rev-vdW-DF2 predicts that monoclinic Cs2Ta3I6Cl3 (C2/m) (remark: the crystal is unstable) has a reaction energy for release of solid iodine of 0.57 eV per I atom.